Simulation summary

formula & space group & functional & remark & energy of mixing from Bi2OSe2 and Sb2OSe2 in the Cmc21 structure [meV/atom] \\
\hline
monoclinic BiSb$_{3}$O$_{2}$Se$_{4}$ & Cm, monoclinic & DFT (PBEsol) & doubtful: the cell and its end members may not have kept one structure & 7.114 \\